Calculated properties

With r²SCAN, we obtain for Mn2FeSi (F-43m) a number of electrons in occupied 3d states per Mn atom of 5.8, an occupied Mn 3d band center relative to the Fermi level of -2.79 eV, a number of electrons in occupied 3d states per Fe atom of 7.1, an occupied Fe 3d band center relative to the Fermi level of -1.95 eV, a number of electrons in occupied 3p states per Si atom of 3.2 and an occupied Si 3p band center relative to the Fermi level of -4.68 eV.